Simulation summary

Calculations on near-interfacial V_O in an amorphous La₂O₃/SiO₂ bilayer, both layers amorphous (5.9 Å into the amorphous SiO2 from interface 1, total charge 0, reaction: Si-Si + H2 → Si-H + H-Si) with r2SCAN+rVV10 (remark: one path at one site in one model; not checked against measurements) yield an EIS relative to neutral site + H₂(g) of -0.15 eV, an energy of the transition state with respect to the neutral site plus free H₂ of 1.81 eV and a final-state energy, EFS, with the bare neutral site and H₂ in the gas phase as the energy zero of -0.80 eV.
With r2SCAN+rVV10, we obtain for an O vacancy near the interface of SiO2 on the polar faces of 4H-SiC (model 3) (1.9 Å into the amorphous SiO2 from interface 1, the Si face, (0001), of 4H-SiC against SiO2, total charge 0, reaction: Si-Si + H2 → Si-H + H-Si) (remark: one path at one site in one model; the reactants have a lower arrangement; not checked against measurements) an EIS relative to neutral site + H₂(g) of -0.05 eV.